Calculated properties

Compound, Case, Functional, Remark, Result
transition state for diffusion of O into the Si-terminated hexagonal MoSi2(10-11) surface, "1.4 O atoms/nm², between its most stable site on the surface and that up to 2.15 Å deep", rev-vdW-DF2, the saddle leads to a state with a displaced host atom, vertical position of O above the clean surface's outermost atoms -0.61 Å; nearest O–Si separation 1.76 Å; Bader charge of the oxygen atom -1.46 e
transition state of oxygen in-diffusion at the (10-11) surface of ruthenium, "the most weakly bound atom of an adsorbed layer of 4.5 O atoms/nm² (3 per cell), with the others left on the surface, between its most stable site on the surface and that up to 2.15 Å deep", rev-vdW-DF2, -, vertical position of O above the clean surface's outermost atoms -0.37 Å; nearest O–Ru separation 1.88 Å; nearest-neighbor O–O distance between this atom and the rest of the layer 3.56 Å; Bader charge of the oxygen atom -0.95 e